First-principles data

We ran HSE06-D3(BJ)//r2SCAN+rVV10 on the etch step (*N)2(*NH)SiF + HF(g) + iPrOH(g) → (*N)2SiF2···*NH2 + CH3(CH(CH3)(OH))(g) (HF adding across the Si-N back bond (to *NH), with iPrOH as the proton's relay) on β-Si3N4(0001) terminated with 6.0 NH2/nm² and 6.0 NH/nm² (1.50 nm^2 surface supercell) (remark: r2SCAN+rVV10 missed its lab check on barriers) and found that its activation energy E_a, referenced to the adsorbed state is 1.38 eV, its E_TS − E_separated reactants is 0.04 eV, its reverse activation energy from the adsorbed products is 0.52 eV and its overall energy barrier, desorption included (largest energy rise from any state to any later state) is 1.56 eV.

When the reaction GeH3* → GeH2* + H* (decomposition of an adsorbed fragment; the group's H moves to a surface Ge atom that is three or more bonds from its site, and its Ge atom bonds to a surface Ge atom that is two bonds from its site) at the two atoms of one dimer (Ge-GeH3 and Ge-H) on Ge-terminated Si(001)-(2×1), clean apart from the reaction site, with Ge as the top atomic layer (periodic surface cell, 2.36 nm²) is calculated with r2SCAN+rVV10 (remark: this method missed its lab check on barriers; a state with two lone dangling bonds may have a lower, spin-polarized form), the E_a is 0.98 eV and the reverse reaction barrier is 1.04 eV.

When the reaction SiH3* → SiH2* + H* (decomposition of an adsorbed fragment; the group's H moves to a surface C atom that is two bonds from its site) at two neighbouring top atoms (C-SiH3 and bare C) on otherwise H-covered diamond(111) (0.88 nm² cell) is calculated with HSE06-D3(BJ)//r2SCAN+rVV10 with a CCSD(T) cluster correction (remark: r2SCAN+rVV10 missed its lab check on barriers), the E_a is 0.63 eV and the reverse barrier height is 1.14 eV.

We ran r2SCAN+rVV10 on the etch step (*Si)2(*SiH)Si(OCH3) + HCl(g) → (*Si)2SiCl(OCH3) + *SiH2 (HCl breaking the Si-Si dimer bond) on H-terminated Si(100)-(2×1) (one H per dimer atom) (supercell cross-section 1.18 nm²) (remark: this method missed its lab check on barriers) and found that its forward barrier from the adsorbed state is 1.31 eV, its energy of the transition state with respect to the infinitely separated reactants is 0.94 eV and its activation energy of the reverse reaction is 1.96 eV.

When the reaction AlCl3 → AlCl2* + Cl* (dissociative adsorption) on bare W(110) (1.13 nm² cell) is calculated with RPBE//r2SCAN+rVV10 (remark: r2SCAN+rVV10 missed its lab check on barriers), the E_a (relative to the adsorbed state) is 0.03 eV, the E_TS − E(separated reactants) is -1.35 eV and the reverse reaction barrier is 0.13 eV.

We ran r2SCAN+rVV10 on the reaction AsH2C(CH3)3(g) + Cl* → AsHC(CH3)3* + HCl(g) (exchange with a surface group; the molecule's H atom bonds to the surface group's Cl atom, and the rest of the molecule stays on the surface) at a surface Ga atom on otherwise clean 2×4-reconstructed GaP(001) with mixed (heteronuclear) dimers (with H bonded to a neighboring P, cell area 2.36 nm²) (remark: not checked against measurements; the barrier may be largely the molecule's release from another site) and found that its forward barrier from the adsorbed state is 1.12 eV, its barrier height measured from the separated reactants is 0.03 eV, its reverse activation energy relative to the adsorbed products is 0.18 eV and its overall activation energy (maximum energy increase from any state to any later state, including desorption) is 1.36 eV.

We ran HSE06-D3(BJ)//r2SCAN+rVV10 on the etch step (*O)3SiCl + H2O(g) → (*O)2SiCl(OH) + *OH (H2O breaking the Si-O back bond) on α-cristobalite SiO2(101) with 4.9 Cl per nm² (1.63 nm² cell) (remark: r2SCAN+rVV10 missed its lab check on barriers) and found that its forward barrier from the adsorbed state is 1.37 eV, its energy of the transition state with respect to the infinitely separated reactants is 1.18 eV, its activation energy of the reverse reaction is 1.19 eV and its largest energy rise from any state to a later one on the reaction profile (overall barrier) is 1.37 eV.

We ran rev-vdW-DF2 on r2SCAN+rVV10 geometries on the reaction Al-O + NH3 → Al-NH2 + H-O of one molecule with one Al-O bond in amorphous Al2SiO5 network (one site chosen for a low-lying TS, d(Al–O) = 1.7 Å, ∠Al–O–Al = 126°, 4 O on the attacked Al, 2 Al on the leaving O) (remark: barely checked against measurements; a learned potential made the glass; other bonds change too; probably about 0.2 eV too low, to judge by coupled cluster on molecules; the search is unsure in glasses with a metal; includes the molecule's move from another atom, where it may react more easily; the attacked bond doesn't fully break) and found that its activation energy relative to the molecule's lowest-energy state next to the bond is 0.77 eV.